Simulation summary

rev-vdW-DF2 gives the decomposition of surface-bound H2O to surface-bound OH and H on Mo(110) with 3.6 coadsorbed PF3 per nm² (simulation cell of 1.12 nm² in the surface plane) a r(O···H) of the scissile bond in the transition structure of 1.21 angstrom, an abs(ν_imag) at the TS, rigid slab of 1215 1/cm, a net Bader charge of the adsorbate at the transition state of -0.30 e and a zero-point energy correction to the forward activation energy of -0.20 eV.

r²SCAN gives an ordered alloy with Cl on 1 of 8 N sites in TiN (Fm-3m) (neutral Ti8N7Cl cell of symmetry Fm-3m, in tension along [100], other stresses relaxed) a deformation energy ΔE at 15% strain in tension of 179.2 meV atom⁻¹, a deformation energy ΔE at 17.5% strain in tension of 219.5 meV atom⁻¹, a deformation energy ΔE at 20% strain in tension of 259.1 meV atom⁻¹ and a deformation energy ΔE at 22.5% strain in tension of 297.6 meV atom⁻¹.

PBEsol on HSE06 geometries predicts that an Y-on-Al substitution complexed with the N vacancy in wurtzite AlN (charge 0, spin 1/2, about Cs symmetry, nucleus: Al with 4 N at 1.88 to 1.93 Å, 4.78 Å from the atom with the most spin) has a ²⁷Al quadrupolar coupling constant of 3.93 MHz and a net unpaired spin inside the atomic Voronoi polyhedron of 0.007 electrons.

r2SCAN+rVV10 gives an S atom (bonded to H and C, and to 2 Co of the surface) of intact adsorbed BuSH on uncovered (0001) face of cobalt (surface concentration Γ = 1.19 nm⁻²) (remark: at best metastable, as a reacted form is lower) a r(S-H) of 1.36 angstrom, a r(S-C) of 1.85 angstrom, a shortest adsorbate–surface S–Co distance of 2.19 angstrom, a longest S–Co bond length to the surface of 2.23 angstrom and a z − z(top heavy atom of the adsorbate-free surface) of 1.9 angstrom.

RPBE predicts that Sb at the coincidence interface of Mo(110) with Al-terminated α-Al2O3(0001) (one solute atom per 0.77 nm², matched at 11:4 surface cells, rotated by 7.1°, Al2O3 strained by 2.4% and -3.9%) (remark: the same calculation in r2SCAN missed its lab check; an idealized interface, with no sites tried inside the Al2O3; the cell's two interfaces act on each other across the thin layer) has an effect of solute on work of separation, per solute atom, Rice-Wang (positive = cohesion-enhancing, negative = embrittling), Mo-side fracture surface carrying the solute of -2.37 eV.

harmonic transition-state theory on optB88-vdW//rev-vdW-DF2 predicts that the reaction HCl* → Cl* + H* on Si-terminated NbSi2(10-12) precovered with 3.9 SiCl per nm² (1.53 nm² cell) (remark: the same calculation in rev-vdW-DF2 missed its lab check on clean surfaces' barriers) has a log10 kf(200 °C) in s⁻¹ of 9.5, a log10 kf(300 °C) in s⁻¹ of 9.9, a log10 kf(400 °C) in s⁻¹ of 10.1, a log10(k_rev/s⁻¹) at 300 °C, per site at unit coverages of 4.4 and a log10 of the reactive sticking probability at 300 °C, assuming no blocking by the layer of -1.5.

PBEsol ΔSCF on r2SCAN+rVV10 geometries gives a surface O atom (bonded to Si, and to W of the adsorbate; 0.1 Å below the adsorbate-free surface's top heavy atom; one of 2 alike) beside the adsorbed product of the step O-H* + O-WF5* → (O)2WF4* + HF (earlier: WF6 binds at O-H and loses F as HF) on α-cristobalite SiO2(101) with 4.9 Q³ silanols/nm² (surface concentration Γ = 0.61 nm⁻²) (remark: its lab check passed, but had no case like this; the product may have lower forms) a binding energy Eb of the oxygen 1s level with respect to the vacuum level of the surface without adsorbates (calibrated to one measured line) of 538.26 eV and an EB(O 1s) − EB(substrate O 1s) of 0.32 eV.

HSE06 on r2SCAN geometries gives an O atom (bonded to 3 In and 1 Ga; 3.11 Å from the defect) at interstitial H (charge -1; as H on metal; nearest metals In at 2.0 Å, In at 2.0 Å, Ga at 3.0 Å, Ga at 3.2 Å and In at 3.5 Å) in a-In-Ga-O (cation ratio In:Ga = 2:1) (remark: such values missed their lab check; a learned potential made the glass; usually not the lowest form at this charge; includes a lasting rearrangement of the glass) a ¹⁷O NMR quadrupolar coupling parameter C_Q of 3.20 MHz.

B2GP-PLYP-D3(BJ)//ωB97X-D3(BJ) gives gaseous CoCp(C2Me2)(CO)⁺ (doublet, cation of: (2-butyne)(carbonyl)(cyclopentadienyl)cobalt) (remark: spin-contaminated) an Eel(quartet) − Eel(doublet) of 0.94 eV.

PBE0-D3(BJ)//ωB97X-D3(BJ) predicts that the gas-phase silylation NbCp(CO)4 + SiH4 → Nb(SiH3)(CO)4 + CpH (remark: not checked against measurements; an atom bridges the metal and another atom in the product) has a reaction enthalpy ΔHr (298 K) of 246.4 kJ mol⁻¹.

HSE06 ΔSCF on r2SCAN geometries gives a Ga-on-Al substitution complexed with the O vacancy in sapphire (Al2O3) (charge -2, atom: Al with 5 O at 1.87 to 2.11 Å and 1 Ga at 2.33 Å, 2.3 Å from the defect) (remark: such values missed their lab check, which had only other elements) an Al 2p binding energy shift with respect to the pristine bulk of -2.59 eV.

HSE06 on r2SCAN geometries gives an O atom (bonded to 3 Ga; 2.72 Å from the defect) at an O vacancy (charge 0; the missing O was bonded to 3 Ga; nearest metals Ga at 1.4 Å, Ga at 1.6 Å, Ga at 2.3 Å, Ga at 3.1 Å and Ga at 3.6 Å) in amorphous Ga2O3 (remark: such values missed their lab check; a learned potential made the glass) a ¹⁷O NMR quadrupolar coupling parameter C_Q of 5.30 MHz.

r2SCAN+rVV10//rev-vdW-DF2 predicts that the reaction Ni(EtCp)2* → Ni(EtCp)* + (EtCp)* on Ni(111) (remark: the same calculation in rev-vdW-DF2 missed its lab check; only an estimate, as no saddle converged) has an intrinsic activation energy of the surface step, from the adsorbed reactant of 0.47 eV and a transition-state energy relative to the gas-phase reactant of -1.46 eV.

LAK on r2SCAN geometries predicts that an O atom (neighbours Zn at 1.94 Å (which has 3 O), Zn at 2.10 Å (4 O), In at 2.11 Å (5 O), In at 2.12 Å (5 O); 3.13 Å from the defect) at an O vacancy holding one H (charge +1; as H on metal; the missing O was bonded to 3 In and 1 Zn; nearest metals In at 2.1 Å, In at 2.2 Å, Zn at 2.6 Å, In at 2.7 Å and Zn at 2.9 Å) in In-Ga-Zn oxide (amorphous, 3:1:1 metal atomic ratio) (remark: such values missed their lab check; a learned potential made the glass) has a ¹⁷O NMR quadrupolar coupling parameter C_Q of -2.28 MHz and a quadrupole asymmetry parameter η of 0.55.

r²SCAN gives a free-standing 0.59 nm diameter [100] nanowire of AuAl2 (Fm-3m) (9 atoms per repeat, as Al6Au3) (remark: not checked against measurements; partly reconstructed from the ideal cut; magnetic here, unlike the bulk, perhaps spuriously) an energy ΔE above the bulk crystalline phase (T = 0 K) of 1.088 eV/atom and an excess energy per unit nominal surface area at 0 K of 1.42 J/m2.

HISS predicts that an In-on-Hf substitution complexed with a Lu-on-Hf substitution in m-HfO2 (total magnetic moment 1 μB for q = -1 and 0 μB for q = -2, metastable configuration at q = -1) (remark: one charge is never the lowest (negative U); the pair isn't bound at some charges; from an extrapolated curve; such values missed their lab check) has a lattice relaxation energy in charge state -1, starting from the relaxed structure of charge state -2 of 1.30 eV and a S (q = -1, from the q = -2 geometry) of 43.

r²SCAN gives the Pt interstitial in zinc-blende GaAs (F-43m, No. 216) (most stable geometry for each charge state) a charge-state transition level (0/+) referenced to the VBM of 0.10 eV, a pressure coefficient of ε(+1/0) − EV of -22 meV/GPa and a pressure coefficient of EC − ε(+1/0) of 132 meV/GPa.

harmonic transition-state theory on r2SCAN+rVV10//rev-vdW-DF2 predicts that the reaction Ir(C2H4)2(acac)* → Ir(C2H4)(acac)* + C2H4* on Ir(111) precovered with 5.6 CO per nm² (1.61 nm² cell, acac: acetylacetonate) (remark: the same calculation in rev-vdW-DF2 missed its lab check on clean surfaces' barriers; may be too fast, as any rise to the separated fragments isn't counted) has a log10 kf(200 °C) in s⁻¹ of 6.2, a log10 kf(300 °C) in s⁻¹ of 7.5, a log10 kf(400 °C) in s⁻¹ of 8.3 and a log10 of the reactive sticking probability at 300 °C, assuming no blocking by the layer of 0.0.

r²SCAN predicts that Sn diffusion along the (11-21)[1-100] symmetric tilt grain boundary in hcp Ru (remark: this method missed its lab check) has a migration energy of the Sn–vacancy pair on Ru sites along [1-100] of 1.91 eV and a migration energy of the Sn–vacancy pair on Ru sites along [11-2-6] of 1.91 eV.

B2GP-PLYP-D3(BJ)//ωB97X-D3(BJ) gives gaseous RhO (name: rhodium monoxide) (remark: this method's mean absolute error is over its lab check's limit) an adiabatic EA of 1.45 eV.

HSE06 (partly with r2SCAN force constants) + T-matrix and Boltzmann transport gives the H interstitial in zinc-blende AlP (F-43m, No. 216) (defect charge -1, concentration 1e20 cm⁻³, carrier-phonon scattering not included) (remark: the same calculation in r2SCAN missed its lab check on dopants that give free carriers; the defect's scattering is probably a little low; rough, as an atom is too loosely held to be harmonic) an average rate of phonon scattering by defects at 1 THz from bond-stiffness changes alone of 0.74 ns⁻¹, an average rate of phonon scattering by defects at 1.5 THz from bond-stiffness changes alone of 160 ns⁻¹, an average rate of phonon scattering by defects at 2 THz from bond-stiffness changes alone of 250 ns⁻¹, an average rate of phonon scattering by defects at 3 THz from bond-stiffness changes alone of 45 ns⁻¹, an average rate of phonon scattering by defects at 4 THz from bond-stiffness changes alone of 84 ns⁻¹ and an average rate of phonon scattering by defects at 6 THz from bond-stiffness changes alone of 42 ns⁻¹.

HSE predicts that a Ga-on-Hf substitution complexed with a Si-on-Hf substitution in ZrHfO4 (Pc, No. 7) (polar orthorhombic phase, Hf and Zr in alternate (001) planes, charge 0, spin 1/2, about C1 symmetry, nucleus: Zr with 7 O at 2.01 to 2.39 Å, 2.39 Å from the atom with the most spin) (remark: a lower, rearranged state exists) has a ⁹¹Zr quadrupole coupling constant CQ of -56.9 MHz, a η of 0.38, a net unpaired spin inside the atomic Voronoi polyhedron of -0.004 electrons, a PAW-sphere s spin population of the atom of -0.001 electrons and an integrated d spin density inside the atomic PAW sphere of -0.003 electrons.

HSE gives the N interstitial in bixbyite In2O3 (Ia-3, No. 206) (total magnetic moment 1 μB for q = +4 and 0 μB for q = +3, metastable configuration at q = +3) (remark: the same atoms are lower as another defect; the host also self-traps holes; from an extrapolated curve; such barriers missed their lab check, and real ones can be far lower) an Eb (Marcus), hole capture, q = +3 of 0.24 eV.

PBEsol on HSE06 geometries gives a N-on-O substitution in ZrSiO4 (I41/amd, No. 141) (charge +2, spin 1/2, about C1 symmetry, nucleus: Zr with 8 O at 2.04 to 2.53 Å, 3.43 Å from the atom with the most spin) (remark: a lower, rearranged state exists) a ⁹¹Zr quadrupole coupling constant CQ of -43.4 MHz and a net unpaired spin inside the atomic Voronoi polyhedron of 0.006 electrons.